Relaxed structures from a DFT study of Cl on O's site in a stack of amorphous HfO2 between Ru(0001) electrodes

They can include metastable forms and reference structures, such as a clean host or a free molecule. Learned potentials proposed many of the starting structures, and made any amorphous part.

A periodic cell (ClHf43O85Ru75), relaxed in r2SCAN:
204
Lattice="9.7515 0 0 0.3751 9.7442 0 0.8912 0.2495 27.3937" pbc="T T T"
Ru 9.48 0.317 0.04
Ru 2.327 0.959 0.038
Ru 7.582 2.282 0.03
Ru 5.771 4.166 -0.001
Ru 8.317 4.807 0.046
Ru 9.089 7.393 0.024
Ru 1.94 8.116 0.008
Ru 0.408 2.826 0.118
Ru 3.847 0.485 2.038
Ru 6.456 1.143 2.024
Ru 4.586 3.096 2.019
Ru 2.718 5.069 1.98
Ru 5.333 5.725 1.986
Ru 7.952 6.341 2.036
Ru 0.84 6.982 2.031
Ru 3.479 7.641 2
Ru 6.102 8.296 1.989
Ru 9.086 1.776 2.128
Ru 1.966 2.438 2.142
Ru 7.226 3.729 2.123
Ru 9.849 4.407 2.111
Ru 8.706 8.934 2.056
Ru 1.601 9.59 2.061
Ru 9.462 0.263 4.222
Ru 2.359 0.915 4.207
Ru 4.98 1.571 4.176
Ru 7.591 2.201 4.205
Ru 0.466 2.877 4.211
Ru 3.095 3.574 4.172
Ru 5.709 4.217 4.153
Ru 8.353 4.845 4.198
Ru 1.249 5.497 4.194
Ru 3.85 6.133 4.173
Ru 6.464 6.789 4.18
Ru 9.104 7.433 4.201
Ru 1.977 8.074 4.203
Ru 4.609 8.725 4.184
Ru 7.213 9.371 4.19
Ru 3.842 0.474 6.345
Ru 1.982 2.443 6.302
Ru 4.602 3.106 6.267
Ru 7.197 3.731 6.289
Ru 9.849 4.397 6.327
Ru 2.727 5.058 6.33
Ru 7.979 6.322 6.33
Ru 3.478 7.645 6.329
Ru 1.582 9.593 6.349
Ru 6.471 1.14 6.351
Ru 9.097 1.785 6.357
Ru 5.352 5.698 6.35
Ru 0.844 6.999 6.366
Ru 6.075 8.296 6.357
Ru 8.704 8.94 6.379
Ru 3.158 3.541 8.298
Ru 2.347 0.952 8.442
Ru 4.979 1.66 8.359
Ru 7.537 2.256 8.372
Ru 0.563 2.865 8.36
Ru 5.71 4.166 8.359
Ru 8.348 4.745 8.356
Ru 6.526 6.794 8.422
Ru 9.079 7.38 8.4
Ru 1.984 8.11 8.376
Ru 4.552 8.731 8.44
Ru 7.133 9.442 8.434
Ru 9.45 0.219 8.489
Ru 1.231 5.475 8.453
Ru 3.854 6.108 8.493
O 1.648 2.092 10.153
O 8.772 3.503 10.266
O 7.659 7.081 10.308
O 6.497 0.257 10.525
O 1.279 5.274 10.616
O 9.243 0.183 10.803
O 3.733 5.881 10.771
Hf 2.162 7.269 10.903
Hf 8.926 5.5 10.959
Hf 2.787 3.748 11.109
Hf 5.694 6.275 11.082
Hf 4.524 0.203 11.153
Hf 9.698 2.062 11.271
Hf 8.154 8.731 11.515
O 4.114 2.143 11.596
O 7.011 4.887 11.615
O 9.959 7.351 11.633
O 3.033 9.016 11.668
O 5.821 8.14 11.849
O 1.242 3.224 12.304
O 3.556 4.23 12.911
O 9.204 4.921 12.963
O 2.287 6.999 13.132
O 8.012 7.126 13.06
O 5.394 6.031 13.207
O 4.504 0.285 13.337
O 9.154 1.805 13.331
O 7.626 9.529 13.366
Hf 4.389 2.435 13.743
Hf 7.24 4.776 13.685
Hf 10.06 6.678 13.712
Hf 2.9 9.281 13.737
O 6.266 3.073 13.756
O 2.283 1.554 13.883
Hf 6.237 7.958 13.915
Hf 0.846 2.939 14.327
Hf 3.585 5.814 14.284
O 10.452 8.78 14.358
O 1.505 5.002 14.564
O 4.276 7.898 14.631
Hf 8.371 0.633 14.813
O 6.944 6.218 15.116
O 8.709 3.903 15.32
O 4.205 4.166 15.285
O 4.364 1.566 15.726
O 9.602 6.648 15.768
O 2.717 9.494 15.833
O 6.493 8.709 15.858
O 9.902 1.474 15.968
O 7.273 1.569 16.214
O 2.456 6.793 16.224
O 1.887 3.112 16.259
Hf 1.153 8.43 16.461
O 8.869 8.96 16.483
Hf 4.643 9.394 16.506
Hf 1.234 5.096 16.637
Hf 7.77 7.105 16.702
Hf 3.961 3.13 16.965
Hf 7.929 3.387 17.081
Cl 5.166 6.443 17.11
Hf 0.948 1.916 17.83
O 5.871 3.555 17.757
O 2.965 4.778 17.827
O 7.791 5.379 17.848
Hf 7.399 0.274 17.927
O 9.873 3.903 17.946
O 5.425 0.612 18.014
O 0.863 6.6 18.146
O 3.748 8.646 18.147
O 1.067 9.605 18.201
O 2.968 1.791 18.289
O 8.471 1.937 18.473
Hf 2.984 6.773 18.489
O 7.429 8.081 18.477
Hf 5.978 5.122 19.093
Hf 4.285 0.809 19.702
Hf 9.525 5.52 19.765
O 4.279 6.061 19.946
O 8.555 9.758 20.05
O 7.293 6.137 20.236
O 2.3 7.556 20.185
O 8.368 3.924 20.322
O 1.519 4.853 20.307
Hf 10.688 9.055 20.258
O 5.486 8.76 20.395
O 10.345 1.581 20.45
O 9.432 7.456 20.473
O 6.103 1.449 20.664
O 5.628 4.044 20.662
Hf 7.401 8.116 20.695
Hf 8.281 1.987 20.834
O 3.157 9.732 20.803
O 3.585 2.471 20.907
Hf 3.126 4.516 21.375
Hf 3.988 7.779 21.403
Hf 7.008 5.029 22.018
Hf 1.977 1.431 22.115
O 5.856 6.851 22.168
Hf 5.305 2.416 22.289
O 1.169 9.319 22.253
O 8.883 5.628 22.424
O 2.963 6.218 22.439
O 7.295 3.042 22.474
O 1.981 3.441 22.715
O 7.64 8.596 22.714
O 8.766 1.231 22.769
O 4.783 4.257 22.92
O 3.939 1.156 23.028
O 4.029 8.349 23.354
Hf 9.354 9.065 23.616
O 10.392 7.373 23.989
O 6.962 5.362 24.097
Hf 6.187 7.485 24.12
O 1.686 1.288 24.18
Hf 2.647 6.894 24.321
Hf 7.975 2.218 24.406
O 5.969 2.361 24.441
O 9.352 3.668 24.434
Hf 9.153 5.781 24.398
Hf 3.507 0.238 24.791
Hf 1.615 3.238 24.813
Hf 5.34 4.314 24.973
O 1.567 5.329 25.049
O 4.607 6.314 25.028
O 7.999 7.427 25.08
O 8.441 0.406 25.215
O 5.668 9.099 25.228
O 3.554 3.528 25.28
O 2.577 8.586 25.396
Ru 5.871 1.87 27.343
Ru 2.021 5.676 27.319
Ru 4.721 6.359 27.274
Ru 7.446 7.033 27.262
Ru 5.513 9.008 27.321
Ru 8.169 9.687 27.322
Ru 3.887 3.731 27.371

A periodic cell (ClHf43O85Ru75), relaxed in r2SCAN:
204
Lattice="9.7515 0 0 0.3751 9.7442 0 0.8912 0.2495 27.3937" pbc="T T T"
Ru 9.472 0.334 0.039
Ru 2.322 0.976 0.039
Ru 7.574 2.299 0.029
Ru 9.084 7.413 0.019
Ru 1.937 8.136 0.008
Ru 0.399 2.844 0.124
Ru 8.31 4.823 0.051
Ru 3.839 0.502 2.039
Ru 6.449 1.162 2.023
Ru 4.578 3.115 2.018
Ru 2.71 5.086 1.979
Ru 5.326 5.742 1.986
Ru 7.945 6.36 2.035
Ru 0.833 6.999 2.029
Ru 3.471 7.658 1.999
Ru 6.095 8.314 1.991
Ru 9.077 1.793 2.13
Ru 1.959 2.455 2.143
Ru 7.217 3.747 2.124
Ru 9.842 4.426 2.114
Ru 8.699 8.952 2.055
Ru 1.592 9.607 2.062
Ru 9.454 0.28 4.222
Ru 2.351 0.933 4.207
Ru 4.972 1.589 4.176
Ru 7.583 2.22 4.206
Ru 0.458 2.895 4.211
Ru 3.087 3.593 4.171
Ru 5.7 4.236 4.152
Ru 8.344 4.864 4.198
Ru 1.241 5.517 4.194
Ru 3.842 6.152 4.172
Ru 6.457 6.808 4.181
Ru 9.096 7.452 4.201
Ru 1.969 8.092 4.201
Ru 4.601 8.743 4.184
Ru 7.205 9.39 4.191
Ru 3.835 0.493 6.343
Ru 1.974 2.462 6.302
Ru 4.594 3.124 6.265
Ru 7.188 3.749 6.287
Ru 9.841 4.414 6.325
Ru 2.719 5.078 6.329
Ru 5.344 5.717 6.349
Ru 7.97 6.341 6.329
Ru 3.468 7.663 6.329
Ru 1.575 9.611 6.348
Ru 6.463 1.159 6.352
Ru 9.09 1.803 6.356
Ru 0.836 7.017 6.366
Ru 6.066 8.314 6.357
Ru 8.695 8.958 6.379
Ru 3.149 3.559 8.295
Ru 8.338 4.765 8.348
Ru 2.339 0.968 8.437
Ru 4.97 1.679 8.36
Ru 7.532 2.276 8.374
Ru 0.552 2.881 8.361
Ru 5.702 4.184 8.357
Ru 6.517 6.813 8.421
Ru 9.07 7.396 8.399
Ru 1.976 8.126 8.376
Ru 4.543 8.749 8.438
Ru 7.125 9.459 8.436
Ru 9.442 0.232 8.486
Ru 1.222 5.49 8.452
Ru 3.846 6.125 8.493
O 1.642 2.083 10.151
O 8.77 3.494 10.258
O 7.654 7.076 10.307
O 6.495 0.257 10.529
O 1.274 5.268 10.614
O 9.239 0.174 10.796
O 3.728 5.88 10.768
Hf 2.157 7.265 10.899
Hf 8.92 5.493 10.955
Hf 2.78 3.74 11.107
Hf 5.69 6.266 11.082
Hf 4.521 0.196 11.154
Hf 9.692 2.051 11.268
Hf 8.15 8.723 11.513
O 4.11 2.136 11.589
O 7.007 4.877 11.609
O 9.955 7.345 11.632
O 3.029 9.008 11.666
O 5.822 8.132 11.847
O 1.236 3.21 12.301
O 3.552 4.221 12.904
O 9.2 4.911 12.951
O 2.286 6.99 13.127
O 8.009 7.113 13.059
O 5.39 6.024 13.204
O 4.501 0.277 13.329
O 9.156 1.776 13.328
O 7.626 9.516 13.367
Hf 4.387 2.427 13.737
O 6.262 3.06 13.747
Hf 7.241 4.762 13.682
Hf 10.059 6.665 13.706
Hf 2.897 9.266 13.736
O 2.279 1.539 13.88
Hf 6.239 7.945 13.913
Hf 0.843 2.917 14.321
Hf 3.583 5.805 14.284
O 10.448 8.762 14.365
O 1.498 4.976 14.545
O 4.281 7.895 14.631
Hf 8.38 0.603 14.817
O 6.941 6.201 15.115
O 8.687 3.887 15.296
O 4.203 4.148 15.276
O 4.365 1.546 15.72
O 9.599 6.623 15.76
O 2.71 9.48 15.829
O 6.499 8.691 15.857
O 9.887 1.483 15.974
O 7.272 1.542 16.216
O 2.476 6.753 16.175
O 1.891 3.092 16.251
Hf 1.168 8.391 16.476
O 8.881 8.939 16.49
Hf 4.64 9.374 16.5
Hf 1.251 5.078 16.611
Hf 7.771 7.092 16.696
Hf 3.967 3.109 16.957
Hf 7.924 3.364 17.061
Cl 5.173 6.423 17.11
O 5.876 3.545 17.746
Hf 0.951 1.907 17.832
O 2.967 4.754 17.812
Hf 7.405 0.259 17.935
O 9.874 3.902 17.927
O 7.809 5.363 17.86
O 5.423 0.581 18.018
O 0.891 6.625 18.099
O 3.715 8.601 18.111
O 1.059 9.602 18.196
O 2.974 1.772 18.285
O 8.458 1.944 18.484
Hf 2.998 6.733 18.498
O 7.438 8.064 18.476
Hf 5.98 5.104 19.105
Hf 4.297 0.813 19.713
Hf 9.507 5.518 19.681
O 4.284 6.011 19.967
O 8.559 9.748 20.052
O 1.518 4.891 20.249
O 7.323 6.115 20.232
O 2.322 7.552 20.18
Hf 10.697 9.038 20.247
O 10.354 1.557 20.437
O 8.485 3.922 20.4
O 9.44 7.44 20.439
O 5.488 8.735 20.369
O 5.755 3.994 20.649
O 6.099 1.421 20.675
Hf 7.406 8.101 20.695
Hf 8.296 1.982 20.844
O 3.173 9.73 20.809
O 3.587 2.503 20.894
Hf 3.036 4.511 21.409
Hf 4.001 7.765 21.404
Hf 7.063 5.026 22.028
Hf 1.964 1.413 22.121
O 5.879 6.843 22.151
O 1.173 9.294 22.249
Hf 5.302 2.436 22.274
O 2.928 6.236 22.45
O 7.3 3.031 22.489
O 8.891 5.685 22.497
O 1.91 3.431 22.705
O 7.644 8.603 22.709
O 8.809 1.251 22.773
O 4.755 4.269 22.892
O 3.927 1.174 23.011
O 4.061 8.35 23.349
Hf 9.353 9.076 23.611
O 6.941 5.353 24.106
O 10.381 7.412 24.091
Hf 6.168 7.478 24.113
O 1.686 1.283 24.185
Hf 2.639 6.91 24.334
Hf 7.958 2.222 24.41
O 5.947 2.362 24.43
O 9.329 3.673 24.465
Hf 9.142 5.795 24.46
Hf 3.538 0.265 24.789
Hf 1.589 3.228 24.834
Hf 5.315 4.314 24.96
O 1.571 5.326 25.042
O 4.595 6.316 25.029
O 7.957 7.425 25.107
O 8.417 0.408 25.206
O 5.676 9.101 25.232
O 3.536 3.512 25.271
O 2.625 8.607 25.398
Ru 5.864 1.888 27.344
Ru 2.013 5.689 27.316
Ru 4.713 6.371 27.275
Ru 7.437 7.051 27.265
Ru 5.51 9.022 27.324
Ru 8.161 9.703 27.323
Ru 3.88 3.745 27.368
Ru 6.65 4.43 27.388

A periodic cell (ClHf43O85Ru75), relaxed in r2SCAN:
204
Lattice="9.7515 0 0 0.3751 9.7442 0 0.8912 0.2495 27.3937" pbc="T T T"
Ru 9.473 0.317 0.039
Ru 2.322 0.96 0.041
Ru 7.57 2.279 0.027
Ru 8.307 4.802 0.049
Ru 9.082 7.396 0.016
Ru 1.934 8.123 0.008
Ru 0.398 2.824 0.117
Ru 3.839 0.483 2.038
Ru 6.448 1.142 2.022
Ru 4.576 3.096 2.015
Ru 2.708 5.065 1.976
Ru 5.324 5.721 1.986
Ru 7.944 6.339 2.032
Ru 0.833 6.979 2.027
Ru 3.47 7.639 2.001
Ru 6.093 8.294 1.99
Ru 9.077 1.773 2.126
Ru 1.959 2.435 2.139
Ru 7.216 3.726 2.12
Ru 9.842 4.404 2.11
Ru 8.698 8.932 2.051
Ru 1.592 9.587 2.064
Ru 5.7 4.213 4.149
Ru 9.454 0.259 4.22
Ru 2.352 0.911 4.206
Ru 4.972 1.568 4.175
Ru 7.584 2.198 4.203
Ru 0.459 2.873 4.209
Ru 3.087 3.57 4.169
Ru 8.346 4.84 4.194
Ru 1.241 5.494 4.191
Ru 3.841 6.128 4.171
Ru 6.457 6.785 4.178
Ru 9.097 7.43 4.198
Ru 1.969 8.069 4.201
Ru 4.601 8.722 4.184
Ru 7.206 9.367 4.187
Ru 3.835 0.469 6.345
Ru 6.464 1.136 6.346
Ru 1.975 2.437 6.302
Ru 4.593 3.102 6.27
Ru 7.189 3.725 6.282
Ru 9.843 4.391 6.324
Ru 2.718 5.051 6.33
Ru 5.343 5.694 6.346
Ru 7.972 6.315 6.324
Ru 3.469 7.639 6.328
Ru 1.576 9.588 6.347
Ru 9.091 1.78 6.356
Ru 0.839 6.993 6.364
Ru 6.068 8.291 6.351
Ru 8.7 8.936 6.376
Ru 3.148 3.532 8.301
Ru 8.336 4.74 8.342
Ru 2.341 0.945 8.441
Ru 4.974 1.657 8.358
Ru 7.533 2.251 8.371
Ru 0.555 2.856 8.359
Ru 5.702 4.159 8.353
Ru 6.521 6.792 8.414
Ru 9.062 7.379 8.398
Ru 1.977 8.103 8.374
Ru 4.549 8.715 8.441
Ru 7.131 9.439 8.426
Ru 9.448 0.217 8.486
Ru 1.223 5.468 8.454
Ru 3.843 6.1 8.49
O 1.64 2.1 10.158
O 8.739 3.479 10.287
O 7.688 7.1 10.275
O 6.508 0.286 10.506
O 1.267 5.259 10.621
O 9.246 0.191 10.806
O 3.709 5.852 10.781
Hf 8.91 5.486 10.917
Hf 2.158 7.259 10.895
Hf 5.65 6.327 11.041
Hf 4.525 0.188 11.115
Hf 2.804 3.733 11.141
Hf 9.698 2.063 11.294
O 6.943 4.925 11.543
Hf 8.144 8.746 11.512
O 4.134 2.116 11.604
O 9.952 7.351 11.619
O 3.037 9.004 11.651
O 5.865 8.167 11.819
O 1.246 3.225 12.313
O 9.113 4.943 12.927
O 3.584 4.164 12.954
O 2.322 7.006 13.143
O 7.977 7.16 13.068
O 5.352 6.081 13.187
O 4.545 0.208 13.315
O 9.24 1.773 13.385
O 7.673 9.563 13.375
Hf 7.145 4.865 13.594
Hf 10.064 6.685 13.646
Hf 4.466 2.367 13.749
Hf 2.915 9.219 13.732
O 6.326 3.094 13.751
O 2.372 1.531 13.886
Hf 6.219 8.01 13.916
Hf 0.952 2.875 14.338
O 10.496 8.763 14.341
O 1.48 4.958 14.436
Hf 3.544 5.736 14.364
O 4.266 7.878 14.726
Hf 8.517 0.508 14.832
O 6.913 6.193 15.13
O 4.293 4.105 15.31
O 9.009 3.98 15.469
O 4.43 1.428 15.709
O 9.583 6.684 15.666
O 2.696 9.509 15.786
O 6.542 8.723 15.856
O 9.979 1.54 16.028
O 7.374 1.499 16.201
O 2.503 6.35 16.253
O 1.996 3.249 16.389
Hf 0.859 5.048 16.464
O 8.986 8.91 16.533
Hf 1.336 8.322 16.628
Hf 4.583 9.263 16.554
Hf 7.778 7.102 16.692
Hf 4.054 3.018 16.951
Hf 7.988 3.281 17.085
Cl 5.25 6.675 17.272
O 6.016 3.426 17.67
O 7.891 5.334 17.823
O 3.217 8.3 17.824
Hf 7.425 0.229 17.932
Hf 1.009 1.899 17.905
O 9.916 3.837 18.033
O 10.571 6.523 18.034
O 5.385 0.441 18.06
O 0.998 9.622 18.241
O 3.023 1.639 18.264
O 3.78 4.526 18.319
O 7.517 8.054 18.486
O 8.405 1.929 18.558
Hf 2.878 6.406 18.615
Hf 5.789 4.958 19.039
Hf 9.424 5.491 19.633
Hf 4.34 0.854 19.79
O 1.624 5.022 20.066
O 8.54 9.726 20.103
O 4.27 6.052 20.172
O 7.231 6.065 20.156
O 2.307 7.579 20.151
O 5.451 8.716 20.319
Hf 10.659 9.019 20.259
O 10.358 1.56 20.42
O 9.414 7.395 20.413
O 8.56 3.916 20.492
O 5.797 3.91 20.632
Hf 7.367 8.041 20.684
O 6.098 1.395 20.75
O 3.184 9.754 20.802
Hf 8.283 1.97 20.871
O 3.571 2.53 20.92
Hf 3.024 4.552 21.407
Hf 3.964 7.776 21.396
Hf 7.039 5.034 21.988
Hf 1.947 1.434 22.111
O 5.907 6.883 22.142
Hf 5.289 2.461 22.314
O 1.178 9.293 22.251
O 7.287 3.041 22.515
O 8.848 5.731 22.495
O 2.85 6.259 22.473
O 1.854 3.462 22.672
O 7.647 8.614 22.71
O 8.841 1.283 22.787
O 4.741 4.313 22.86
O 3.913 1.178 23.009
O 4.063 8.344 23.369
Hf 9.346 9.098 23.605
O 6.911 5.369 24.089
O 10.348 7.431 24.122
Hf 6.154 7.495 24.105
O 1.684 1.309 24.179
Hf 7.944 2.242 24.422
O 5.925 2.385 24.443
Hf 2.613 6.927 24.354
O 9.31 3.698 24.471
Hf 9.103 5.812 24.453
Hf 3.527 0.266 24.781
Hf 1.574 3.251 24.821
Hf 5.305 4.346 24.965
O 4.577 6.332 25.039
O 1.549 5.342 25.06
O 7.919 7.418 25.139
O 8.387 0.416 25.201
O 5.671 9.119 25.239
O 3.522 3.534 25.252
O 2.589 8.636 25.403
Ru 5.858 1.871 27.342
Ru 2.01 5.673 27.314
Ru 4.708 6.36 27.276
Ru 7.431 7.031 27.268
Ru 5.506 9.008 27.325
Ru 8.158 9.687 27.32
Ru 3.875 3.729 27.359
Ru 6.646 4.414 27.383

A periodic cell (ClHf43O85Ru75), relaxed in r2SCAN:
204
Lattice="9.7515 0 0 0.3751 9.7442 0 0.8912 0.2495 27.3937" pbc="T T T"
Ru 9.462 0.316 0.025
Ru 2.307 0.953 0.036
Ru 7.564 2.277 0.024
Ru 9.074 7.393 0.006
Ru 1.931 8.114 0.002
Ru 0.393 2.823 0.117
Ru 8.3 4.8 0.055
Ru 3.826 0.484 2.031
Ru 6.435 1.142 2.012
Ru 4.565 3.095 2.013
Ru 2.697 5.066 1.976
Ru 5.311 5.72 1.988
Ru 7.934 6.342 2.03
Ru 0.82 6.979 2.018
Ru 3.457 7.637 1.996
Ru 6.08 8.294 1.987
Ru 8.685 8.932 2.044
Ru 9.065 1.774 2.119
Ru 1.943 2.436 2.135
Ru 7.199 3.728 2.119
Ru 9.83 4.404 2.109
Ru 1.577 9.587 2.052
Ru 5.678 4.214 4.149
Ru 9.436 0.262 4.209
Ru 2.336 0.913 4.199
Ru 4.951 1.574 4.171
Ru 7.565 2.205 4.195
Ru 0.44 2.879 4.203
Ru 3.071 3.572 4.168
Ru 8.329 4.843 4.186
Ru 1.223 5.498 4.186
Ru 3.82 6.132 4.17
Ru 6.44 6.788 4.174
Ru 9.083 7.435 4.191
Ru 1.95 8.072 4.196
Ru 4.578 8.727 4.169
Ru 7.191 9.373 4.176
Ru 3.81 0.48 6.338
Ru 6.442 1.152 6.324
Ru 9.065 1.791 6.341
Ru 1.95 2.443 6.286
Ru 4.566 3.117 6.285
Ru 7.166 3.741 6.276
Ru 9.818 4.406 6.32
Ru 2.693 5.054 6.338
Ru 5.319 5.704 6.346
Ru 7.958 6.319 6.305
Ru 3.443 7.653 6.327
Ru 6.045 8.301 6.328
Ru 1.558 9.594 6.343
Ru 0.822 7.004 6.362
Ru 8.681 8.939 6.364
Ru 0.522 2.871 8.333
Ru 3.109 3.53 8.314
Ru 8.309 4.748 8.346
Ru 2.322 0.952 8.432
Ru 4.964 1.667 8.353
Ru 7.505 2.268 8.353
Ru 5.673 4.18 8.357
Ru 6.491 6.807 8.405
Ru 9.036 7.401 8.406
Ru 1.945 8.115 8.393
Ru 4.526 8.725 8.422
Ru 7.093 9.456 8.396
Ru 9.437 0.253 8.456
Ru 1.192 5.491 8.453
Ru 3.794 6.129 8.474
O 1.64 2.248 10.111
O 7.762 7.163 10.211
O 8.684 3.521 10.366
O 6.425 0.449 10.456
O 9.323 0.298 10.717
O 1.209 5.336 10.652
O 3.633 5.985 10.809
Hf 8.863 5.519 10.938
Hf 5.597 6.368 10.875
Hf 2.018 7.301 10.988
Hf 4.457 0.245 11.159
Hf 2.813 3.855 11.156
Hf 8.16 8.924 11.247
Hf 9.747 2.167 11.32
O 4.034 2.161 11.569
O 6.904 5.112 11.585
O 5.926 8.139 11.729
O 3.025 9.005 11.726
O 9.746 7.368 11.838
O 1.287 3.308 12.363
O 3.699 4.29 12.882
O 9.026 4.996 12.972
O 2.261 6.948 13.141
O 4.742 0.303 13.235
O 7.836 9.395 13.189
O 9.281 1.752 13.349
O 5.466 6.169 13.494
O 6.339 3.015 13.592
Hf 4.468 2.419 13.728
Hf 7.063 4.841 13.703
O 2.408 1.463 13.844
Hf 10.021 6.562 13.842
Hf 6.162 8.183 13.811
Hf 2.759 9.206 13.816
O 7.855 6.991 14.208
Hf 0.992 2.836 14.393
Hf 3.579 5.823 14.371
O 10.52 8.676 14.385
O 1.59 4.931 14.531
O 4.241 8.027 14.612
Hf 8.492 0.525 14.787
O 4.226 4.067 15.245
O 9.356 3.782 15.577
O 4.442 1.487 15.688
O 7.148 4.981 15.695
O 6.466 8.621 15.808
O 9.696 6.515 15.893
O 2.702 9.446 15.901
O 10.016 1.264 15.958
O 7.391 1.549 16.113
O 2.529 6.683 16.154
O 1.999 2.973 16.292
O 8.889 8.846 16.389
Hf 7.738 6.924 16.505
Hf 4.638 9.341 16.519
Hf 1.26 4.954 16.634
Hf 1.17 8.32 16.555
Hf 4.042 3.045 16.968
Hf 7.963 3.468 16.966
Cl 5.227 6.369 17.021
Hf 0.984 1.847 17.826
O 5.885 3.501 17.817
O 3.053 4.685 17.806
Hf 7.477 0.205 17.851
O 5.497 0.521 18.003
O 7.942 5.334 18.018
O 9.995 3.833 18.063
O 0.996 6.581 18.122
O 3.752 8.528 18.129
O 1.037 9.539 18.224
O 3.033 1.669 18.274
O 7.531 7.966 18.344
O 8.433 1.938 18.459
Hf 3.045 6.652 18.5
Hf 6.038 5.06 19.119
Hf 4.348 0.753 19.699
Hf 9.524 5.463 19.658
O 4.337 5.953 19.97
O 8.59 9.697 19.989
O 1.574 4.877 20.246
O 2.383 7.506 20.186
O 7.363 6.088 20.288
O 5.53 8.659 20.342
Hf 10.743 8.967 20.254
O 10.379 1.492 20.434
O 9.489 7.391 20.446
O 8.568 3.893 20.493
Hf 7.467 8.083 20.621
O 6.127 1.361 20.683
O 5.833 3.956 20.671
Hf 8.313 1.945 20.791
O 3.226 9.688 20.819
O 3.622 2.468 20.881
Hf 3.061 4.478 21.395
Hf 4.048 7.71 21.405
Hf 1.992 1.368 22.1
Hf 7.117 4.993 22.056
O 5.849 6.75 22.194
Hf 5.326 2.399 22.259
O 1.207 9.239 22.262
O 7.315 2.984 22.501
O 2.94 6.201 22.456
O 8.929 5.662 22.572
O 8.805 1.19 22.741
O 1.924 3.387 22.695
O 7.658 8.518 22.669
O 4.749 4.212 22.908
O 3.952 1.14 23.005
O 4.087 8.316 23.356
Hf 9.353 9.027 23.579
O 6.948 5.301 24.139
Hf 6.159 7.425 24.112
O 1.706 1.244 24.173
O 10.379 7.395 24.171
Hf 2.638 6.884 24.324
Hf 7.97 2.167 24.378
O 5.958 2.316 24.451
O 9.333 3.622 24.5
Hf 9.144 5.761 24.517
Hf 3.563 0.232 24.77
Hf 1.599 3.191 24.788
Hf 5.308 4.264 24.945
O 1.593 5.287 25.048
O 4.586 6.272 25.041
O 7.935 7.382 25.137
O 8.423 0.356 25.185
O 5.69 9.067 25.237
O 3.536 3.445 25.288
O 2.655 8.578 25.4
Ru 5.859 1.868 27.331
Ru 2.003 5.66 27.305
Ru 4.704 6.345 27.273
Ru 7.424 7.026 27.268
Ru 5.5 9 27.319
Ru 8.151 9.682 27.308
Ru 3.87 3.723 27.371
Ru 6.643 4.413 27.39
